First-principles data

| crystal | system | functional | remark | q(EF = E_VBM), GaN [e] | q (EF at GaN CBM) [e] |
|---|---|---|---|---|---|
| O vacancy with 2 H atoms added near the interface between SiO2 and the polar faces of GaN | 0.7 Å into the amorphous SiO2 from interface 1, the Ga face, (0001), of GaN against SiO2 | TASK | one site in one model; shallow levels aren't counted | 2 | 0.00 |
| an N vacancy with added F near the interface of Al2O3 on GaN(0001) | 6.2 Å into the GaN from interface 2, the N face, (000-1), of GaN against Al2O3 | HISS | one site in one model; shallow levels aren't counted | 2 | 0.00 |